Simulation summary

LDA predicts that the (110) surface of beta1-NiZn (P4/mmm) (5.7 Å film) has an electronic density of states near the Fermi level (within about 0.2 eV) of 0.422 states/eV per atom.
PBEsol predicts that the tantalum pentoxide(0 1 0) surface (Cmmm) (film 6.6 angstroms in thickness) has a theoretical bandgap of 1.62 eV. Experimentally, bulk Ta2O5 (phase not stated) has a band gap of 4.2 eV (300 K).
r2SCAN predicts that a neutral oxygen vacancy defect (Vac_O) (site 3 of 4) in ordered Hf0.5Zr0.5O2 (Pc) (24-atom supercell, referenced to the pure elements) (remark: doubtful: it includes the strain energy of another functional's geometry) has an E_form of 6.63 eV.
PBE+D3(BJ) gives a nanosheet of ordered InSe0.5S0.5 (R3m) (layer count 3) (remark: doubtful) a VBM depth below vacuum of 5.96 eV.
HSE03 gives the (11-20) surface of Al2PAs (R3m) (7.9 Å film) a VBM depth below vacuum of 5.90 eV.
PET-OMAD-S (machine-learned potential) predicts that the (11-20) surface of CuPt-ordered GaAlAs2 (R3m) (8.0 Å film) has a surface energy of 0.70 J/m^2.
PBEsol gives a neutral N vacancy in willemite-II Si3N4 (I-43d) (28-atom cell, N-rich) (remark: doubtful: it includes the strain energy of another functional's geometry) an E_form of 5.43 eV.
PBEsol predicts that HfNb3N4 (Pm-3m) (remark: doubtful: the cell and its end members may not have kept one structure) has an enthalpy of mixing ΔH_mix from the Fm-3m end members HfN and NbN of 4.374 meV/atom.
r2SCAN gives Ta3NbO10 (Pm) a theoretical bandgap of 3.30 eV.
PBEsol predicts that the titanium nitride(1 1 0) surface (film 9.0 angstroms in thickness) (remark: doubtful: it includes the strain energy of another functional's geometry) has a surface energy of 2.91 J/m^2.
PBE predicts that the (001) surface of In2Ga (I4/mmm) (6.3 Å film) has an electronic density of states near the Fermi level (within about 0.2 eV) of 0.577 states/eV per atom.
PBE gives the α-chromium(1 1 0) surface (film 4.0 angstroms in thickness) (remark: doubtful) an electronic density of states near the Fermi level (within about 0.2 eV) of 1.237 states/eV per atom.